Calculated properties

r2SCAN run on rhombohedral Y3InAs2Te2 [No. 166] finished: Wulff-shape surface energy Σγ_hkl A_hkl/ΣA_hkl = 0.22 J/m², Wulff area fraction of the main facet family = 71 %, flatness of the Wulff construction = 5.03, elongation of the crystal's equilibrium form = 1, particle sphericity from the Wulff construction = 0.60, formation energy ΔE_f for a 5 nm crystallite = -1.374 eV per atom
r²SCAN+rVV10 run on orthorhombic Cs3Zn2InBi3 [No. 59] finished: Wulff-shape surface energy Σγ_hkl A_hkl/ΣA_hkl = 0.25 J/m², Wulff area fraction of the main facet family = 50 %, flatness of the Wulff construction = 1.95, elongation of the crystal's equilibrium form = 1.06, particle sphericity from the Wulff construction = 0.82, formation energy ΔE_f for a 5 nm crystallite = -0.294 eV per atom
r²SCAN+rVV10 run on CuSe [P63mc] (remark: with most of the surface rearranged) finished: Wulff-shape surface energy Σγ_hkl A_hkl/ΣA_hkl = 0.54 J/m², Wulff area fraction of the main facet family = 47 %, flatness of the Wulff construction = 1.16, elongation of the crystal's equilibrium form = 1, particle sphericity from the Wulff construction = 0.96, formation energy ΔE_f for a 5 nm crystallite = -0.074 eV per atom
r2SCAN run on orthorhombic potassium dititanate [No. 55] finished: Wulff-shape surface energy Σγ_hkl A_hkl/ΣA_hkl = 0.49 J/m², Wulff area fraction of the main facet family = 52 %, flatness of the Wulff construction = 1.29, elongation of the crystal's equilibrium form = 1, particle sphericity from the Wulff construction = 0.86, formation energy ΔE_f for a 5 nm crystallite = -2.802 eV per atom
r2SCAN run on rhombohedral Sc2SbAs [No. 166] finished: Wulff-shape surface energy Σγ_hkl A_hkl/ΣA_hkl = 0.65 J/m², Wulff area fraction of the main facet family = 100 %, flatness of the Wulff construction = 1, elongation of the crystal's equilibrium form = 1.02, particle sphericity from the Wulff construction = 0.81, formation energy ΔE_f for a 5 nm crystallite = -1.201 eV per atom
r2SCAN run on rhombohedral Hf4TlInPbB2N [No. 160] finished: Wulff-shape surface energy Σγ_hkl A_hkl/ΣA_hkl = 0.64 J/m², Wulff area fraction of the main facet family = 72 %, flatness of the Wulff construction = 4.64, elongation of the crystal's equilibrium form = 1, particle sphericity from the Wulff construction = 0.63, formation energy ΔE_f for a 5 nm crystallite = -0.623 eV per atom
r2SCAN run on tetragonal HfNb5Ge6Sb5Te [No. 99] finished: Wulff-shape surface energy Σγ_hkl A_hkl/ΣA_hkl = 0.59 J/m², Wulff area fraction of the main facet family = 68 %, flatness of the Wulff construction = 4.54, elongation of the crystal's equilibrium form = 1, particle sphericity from the Wulff construction = 0.65, formation energy ΔE_f for a 5 nm crystallite = -0.276 eV per atom
r²SCAN+rVV10 run on trigonal NaTa3N4 [No. 164] finished: Wulff-shape surface energy Σγ_hkl A_hkl/ΣA_hkl = 1.59 J/m², Wulff area fraction of the main facet family = 22 %, flatness of the Wulff construction = 1.21, elongation of the crystal's equilibrium form = 1, particle sphericity from the Wulff construction = 0.91, formation energy ΔE_f for a 5 nm crystallite = -0.980 eV per atom